Simulation summary

NiSb(10-10) deposited on SrO(100) | r²SCAN+rVV10 (remark: this method failed a lab check: work of separation) | ideal work of separation 0.435 J/m²
SrO(100) deposited on RbHoS2(10-14) | r²SCAN+rVV10 | ideal work of separation 0.583 J/m² | shortest interatomic distance across the interface 2.16 Å | interfacial dipole energy -1.22 eV